a 4-atom Sb cluster on TiN(111), with a full layer of F in the places of the next N, lowest flat-lying form / r²SCAN+rVV10 (remark: the flat form may be barely stable, or a saddle; an idealized termination) / shortest Sb-Sb distance within the cluster: 2.77 Å / shortest distance to a surface F atom: 3.50 Å / net Bader charge on the cluster: 0.09 e / net Hirshfeld spin moment on the cluster: 0.0 μB / adhesion energy against the free cluster frozen in this shape (positive if bound): 0.53 eV